Computed values

Cd6ZnS2Se5 (space group #160), -3.6% equibiaxial strain in (0001), other strain components zero; GGA-PBEsol; hole eff. mass (directional harmonic avg.): 0.214 m₀; elastic strain energy: 30.55 meV per atom; average in-plane stress (tensile positive): -5.241 GPa
AlGaS3 (space group R3m); r2SCAN+rVV10; average electron effective mass: 0.31 m₀
FeZn12 (space group #204); mBEEF; electronic DOS in a window of about ±0.4 eV centered on the Fermi energy: 0.341 states/eV per atom; spin polarization near the Fermi level: -7.75 %; largest local magnetic moment (spin contribution): 2.527 Bohr magnetons
TaTiNbW4Cr (space group #166), R-3m ordering, 100% unlike pairs; HSE; electronic DOS in a window of about ±0.4 eV centered on the Fermi energy: 0.681 states/eV per atom